r2SCAN predicts that Re2MnCuSi5 in Imm2, no. 44 has a B0 of 241 GPa.
r²SCAN+rVV10 gives CdAlSbTe in Cc, no. 9 a net magnetization of 0.0 Bohr magnetons per atom.
PBEsol, with the gap widened to HSE06's gives CdBe3Se4 in I-42m, no. 121 (carriers: holes) an ε∞ (scissor-corrected to the HSE06 gap) of 5.8 and an ε_static (Eg widened to the HSE06 value) of 8.4.
r2SCAN gives Ca4NdO5 in C2/m, no. 12 a polarization-dependent reflectance difference (633 nm) of 56 points, a mean imaginary relative permittivity ε″ due to interband transitions in the 800–2500 nm range of 1.8, a volume-normalized absorption cross-section of a small spherical particle in water, averaged over λ = 700–1350 nm of 30.3 μm² per μm³ and a volume-normalized absorption cross-section of a small spherical particle in water, averaged over λ = 400–700 nm of 9.3 μm² per μm³.
HSE06 gives Cd2AsP in P2_1/c, no. 14 a calculated band gap of 0.9 eV.
Meep, on r²SCAN gives K3BaTa4O12 in Im-3m, no. 229 a wire grid polarizer contrast ratio at 248 nm of 18.8 dB and a WGP transmission T (λ = 248 nm) of 55 %.
Boltzmann equation in PET-MAD, on a structure that the potential relaxed and DFT didn't predicts that LiGaGe2Si5As2 in P3m1 (temperature: 300) (remark: without scattering by electrons) has a lattice thermal conductivity κb at 300 K from BTE calculations with an ML potential of 26.37 W/mK and a c-axis κ_lat at 300 K from Boltzmann transport with a machine-learned force field of 3.91 W/mK.
r²SCAN+U predicts that InMoO3 in R3c, no. 161 (temperature: 300) has a four-phonon contribution to the total scattering rate of heat-carrying phonons at 300 K (BTE, r2SCAN+U) of 3.7 % and a Λ50 (r2SCAN+U phonon BTE, 300 K) of 135.7 nm.
rev-vdW-DF2 predicts that AlSbSe3 in Cmc21 has a net magnetization of 0.0 Bohr magnetons per atom.
r²SCAN+U+rVV10 gives TlPbMn2SeBr5 in Amm2 a modulus of rigidity (G) of 15 GPa and a modulus of elasticity in tension of 40 GPa.
r2SCAN predicts that SrPtO3 in Cmcm, no. 63 has a modulus of rigidity (G) of 77 GPa and a modulus of elasticity in tension of 200 GPa.
HSE06 with spin-orbit coupling where it matters, at 300 K gives GeSiAs2 in R3m, no. 160 a valence-band DOS effective mass md* from HSE06 of 0.38 m_0.